First-principles data

According to ωB97M-V/C-PCM//B3LYP-D4, Ga-As bond breaking by HF(aq) in GaAs modeled as a Ga(OH)2(H2O)-AsH2 cluster (2 added explicit waters, c(etchant) = 1 mol/L, via initial addition of the new group to the metal) (remark: this method missed its lab check; the metal has fewer neighbors than in many solids, so may react far more easily than its film; the metal may hold too few waters; ωB97M-V's barriers on metals are below measured ones) has an overall free-energy barrier ΔG‡ (25 °C, largest climb from the reactants or any earlier minimum) of 89.2 kJ mol⁻¹ and a decadic logarithm of the Eyring–Polanyi rate per bond in s⁻¹ at 25 °C with etchant at 1 mol dm⁻³ of -2.8.